DFT results

B3LYP-D4/C-PCM with no outer waters gives [Mg(HSO₄)(H₂O)₅]⁺ in aqueous solution (octahedral, singlet, ligand bound by 1 sulfuryl O, protonated at sulfuryl O; ligand, in any protonation state: sulfate) a O-H bond length of the most positive H of 0.972 Å, a zero-point energy of 399.7 kJ/mol and a coordination number of Mg of 6.

HSE gives Nb on In's site in free-standing monolayer InSe (remark: such sites, shapes and spins missed their lab check) a net spin moment (charge +2) of 0.0 μB, a distance from the Nb atom to its nearest neighbour, Se (charge +2) of 2.37 Å, a Bader charge of the Nb atom (charge +2) of 1.47 e, a net spin moment (charge +1) of 1 μB, a distance from the Nb atom to its nearest neighbour, Se (charge +1) of 2.41 Å and a Bader charge of the Nb atom (charge +1) of 1.40 e.